DFT results

At the DFT (r2SCAN) level, the tellurium vacancy (V_Te) in Te1 Zn1 [F4̄3m, cubic] (net spin moment: 1 μB for charge +1, 0 μB for charge 0) (remark: one charge is never the lowest (negative U); this method missed its lab check) shows a donor level (0/+) above Ev of 0.29 eV and a donor level (0/+) below Ec of 1.51 eV. According to LDA on r²SCAN+rVV10 geometries, a ferroelectric Pca2_1 ZrO₂(001) film sandwiched between B-terminated TiB₂(0001) electrodes under short-circuit conditions (8 cation layers thick, AlB₂-type TiB₂ strained to match the film, abrupt interfaces, single domain, polarization referenced to cubic fluorite) (remark: the same calculation in HSE06 missed its lab check) has an electron Schottky barrier height with polarization pointing away from the interface of 1.29 eV, a Φn (P pointing toward the interface) of 1.91 eV, a hole barrier Φh at the interface with negative bound polarization charge of 2.56 eV and an EF − EV at the interface that the polarisation points towards of 1.94 eV.